[DFT (PBEsol)] TaMo2CuAl7 in #8: a-axis length = 9.324 Å, unit-cell edge length b = 3.700 Å, lattice parameter c = 9.721 Å, density = 6.339 g/cm3, average nearest-neighbor distance = 2.619 Å, angle between the a and c axes of the conventional cell = 102.3 °
[r2SCAN meta-GGA] AuSbTeSe in #160: a-axis length = 4.200 Å, lattice parameter c = 19.80 Å, density = 8.653 g/cm3, average nearest-neighbor distance = 2.882 Å